First-principles data

Crystal; Space group; System; Functional; Result
hcp Cu; -; neutral interstitial N (Nᵢ), biaxially strained by +2% in the (0001) plane, supercell of 36 atoms, pure-element chemical potentials; PBEsol; ΔE_f 1.24 eV
HfZrTi₂Nb₂N₆; C2; -; r²SCAN; "average distance between Zr and its 6 nearest neighbours 2.227 Å; average distance between Hf and its 6 nearest neighbours 2.189 Å"
HfZr₂N₃; I4/mmm; neutral missing Zr atom (v_Zr), vs. pure elements, 30 atoms/cell; MACE-MPA-0 (machine-learned potential); ΔE_f 2.49 eV
SnGeSi; Cm; (010) surface plane, H-terminated 4.2 Å slab; HSE06; ionization energy 5.42 eV
BaGa₂As₂; P2₁/c; (010) surface plane, thickness t = 20.2 Å; PBE; specific surface energy 0.75 J m-2
Pt2CdZn; -; (110) film, about 8 Å thick, with In for the outermost Cd; LDA; D(E) averaged from about 0.2 eV below to about 0.2 eV above E_F 0.484 states/eV per atom
Cd₄SSe₂Te; P3m1; neutral missing S atom (v_S), vs. pure elements, 32 atoms/cell; PET-MAD-S 1.6 (machine-learned potential); ΔE_f 2.99 eV
Li2TaPO6; R3; -; PBEsol; "a-axis length 4.918 Å; cell length c 12.71 Å"